Crystal  Space group  Case  Method  Remark  Result
Mn4Pd3Cu  P4/mmm  -  DFT-HSE06  not the ground state; doubtful  density of states within about 0.2 eV of the Fermi level 0.271 states/eV per atom; spin polarisation near the Fermi level -3.59 %
ZrTaSi  P4/nmm, tetragonal  -  optB88-vdW  -  density of states within about 0.2 eV of the Fermi level 0.454 states/eV per atom
V4In3  P6/mmm  on the lattice of Ti4In3  DFT-r2SCAN  doubtful  density of states within about 0.2 eV of the Fermi level 0.734 states/eV per atom; spin polarisation near the Fermi level 34.39 %; largest spin moment on one atom 2.369 μB
Fe₅Ni  P4/mmm, tetragonal  -3% uniaxial deformation along [001]  DFT-r2SCAN  not the ground state  density of states within about 0.2 eV of the Fermi level 0.750 states/eV per atom; spin polarisation near the Fermi level -64.20 %; largest spin moment on one atom 2.895 μB; energy relative to the unstrained cell 5.419 meV/atom; uniaxial stress, positive in tension -4.248 GPa
L10 TaIr  -  -  r2SCAN-L  -  density of states within about 0.2 eV of the Fermi level 0.753 states/eV per atom; mean Fermi velocity 6.208 10⁵ m/s
Al₅PN₂Sb₂  Imm2, orthorhombic  -  optB86b-vdW  -  density of states within about 0.2 eV of the Fermi level 0.298 states/eV per atom
Mo2Co3Ag  P-6m2  -  HSE12  -  density of states within about 0.2 eV of the Fermi level 0.422 states/eV per atom; spin polarisation near the Fermi level -5.90 %; largest spin moment on one atom 2.395 μB
rock-salt InSe  Fm-3m  +2.25% biaxial strain in the (001) plane, other dimensions held  PBEsol+SOC  -  density of states within about 0.2 eV of the Fermi level 0.501 states/eV per atom; mean Fermi velocity 8.311 10⁵ m/s; energy relative to the unstrained cell 9.791 meV/atom; mean in-plane stress, positive in tension 2.502 GPa
BaPtZn  P6₃/mmc, hexagonal  -  DFT-r2SCAN  doubtful  density of states within about 0.2 eV of the Fermi level 0.467 states/eV per atom
L21 TiPd₂Sn  -  -  LAK  -  density of states within about 0.2 eV of the Fermi level 0.583 states/eV per atom; mean Fermi velocity 3.610 10⁵ m/s
Mo₂SSe₂Te  P3m1, trigonal  -  r2SCAN+rVV10  -  density of states within about 0.2 eV of the Fermi level 0.383 states/eV per atom
CaFe₂Al₃  P4/mmm, tetragonal  +1.12% shear deformation between [110] and [001]  DFT-PBEsol  doubtful: it relaxed to a cell whose proportions differ from the given one's by over 8%  density of states within about 0.2 eV of the Fermi level 0.905 states/eV per atom; spin polarisation near the Fermi level -55.74 %; largest spin moment on one atom 0.580 μB; energy relative to the unstrained cell 0.501 meV/atom; shear stress 0.968 GPa
NbRhSb  F-43m, cubic  -  DFT-HSE06  -  density of states within about 0.2 eV of the Fermi level 1.060 states/eV per atom
Sc₃C  R-3c, rhombohedral  -  MS1  -  density of states within about 0.2 eV of the Fermi level 1.246 states/eV per atom
MoSbBi  I4/mmm, tetragonal  ε_biax = +1% in the (001) plane  DFT (LDA)  -  density of states within about 0.2 eV of the Fermi level 0.576 states/eV per atom
TaRhNi  P6₃/mmc, hexagonal  -  LDA+SOC  doubtful  density of states within about 0.2 eV of the Fermi level 0.462 states/eV per atom
SrPtSn2Si  I4mm  -  r2SCAN+rVV10  -  density of states within about 0.2 eV of the Fermi level 0.258 states/eV per atom
Sc₃Zn  I4/mmm, tetragonal  -  DFT-HSE06  doubtful: it relaxed to a cell whose proportions differ from the given one's by over 8%  density of states within about 0.2 eV of the Fermi level 0.812 states/eV per atom; mean Fermi velocity 3.038 10⁵ m/s; elastic constant C11 -9.76 GPa; elastic constant C12 156.3 GPa; elastic constant C13 35.17 GPa; elastic constant C33 117.0 GPa
SrCaPt3Zn  R3m  -  DFT-PBEsol  -  density of states within about 0.2 eV of the Fermi level 0.288 states/eV per atom; shear modulus (Hill average) 49.60 GPa; Young's modulus (Hill average) 130.6 GPa; elastic constant C11 210.7 GPa; elastic constant C12 76.80 GPa; elastic constant C13 76.02 GPa
Sc2TiGaC  P4/mmm  -  rVV10  -  density of states within about 0.2 eV of the Fermi level 0.494 states/eV per atom
TaRh₃  P6₃/mmc, hexagonal  -  DFT-r2SCAN  -  density of states within about 0.2 eV of the Fermi level 0.631 states/eV per atom
Si₄CGe₃  Amm2, orthorhombic  under an applied pressure of 3 GPa  DFT-PBEsol  -  density of states within about 0.2 eV of the Fermi level 0.091 states/eV per atom
BaAu₂BAs  I4mm, tetragonal  fixed BaIr₂BAs cell  optB86b-vdW  -  density of states within about 0.2 eV of the Fermi level 0.487 states/eV per atom
HfS  F-43m  -  DFT-HSE06  -  density of states within about 0.2 eV of the Fermi level 0.977 states/eV per atom; mean Fermi velocity 3.681 10⁵ m/s